Simulation summary

With transition-state theory on r2SCAN+rVV10 (no better than guessing on published processes), we obtain for the initial uptake of bis(ethylcyclopentadienyl)ruthenium after the inhibitor (dimethylamino)trimethylsilane (100 Pa; a layer with a one-molecule gap in each cell wherever it stays, which leaves SiOCH with none) on Mo(110) (bare) versus SiOCH, represented by methylated amorphous SiO<sub>2</sub> with 2.8 Si–CH<sub>3</sub> and 1.4 OH per nm² (precursor gas at 10 Pa) (remark: this method missed its lab check on sticking probabilities; first steps on ideal surfaces, not a film's selectivity; one patch of a glass that a learned potential made; the slab may have a lower form; this approach missed its lab check on selectivity; uptake on Mo(110) may be too high; uptake on SiOCH may be too high) a log10 uptake rate on Mo(110) minus log10 uptake rate on SiOCH at 250 °C of 18.6 and a log10 uptake rate on Mo(110) minus log10 uptake rate on SiOCH at 350 °C of 15.6.